orthorhombic V₃Mn₄Ga (space group Pmmm)
functional: r²SCAN
μ_0M_s: 0.45 T
P(E_F): 29 %